- perovskite CaTiO3 with 1 V_Ti + 2 V_O per 8 f.u., lowest arrangement found, stress-free, space group P1, pseudocubic axes a ≤ b ≤ c: GGA-PBEsol (remark: not checked against measurements; the cell is polar, so this may be a frozen ferroelectric's response; includes local shifts around the defects) polarization P from ionic displacements and formal charges 12.2 μC/cm²
- (Nd, Ta) co-doped rutile TiO2 with 1 Nd and 1 Ta on Ti sites in 8 formula units, lowest arrangement found, stress-free, space group P1, the ideal rutile cell's axes a ≤ b: LDA (remark: not checked against measurements; functionals give different forms of the rutile cell; the cell is polar, so this may be a frozen ferroelectric's response; undoped rutile TiO2 comes out much too soft; includes local shifts around the defects) polarization P from ionic displacements and formal charges 11.9 μC/cm²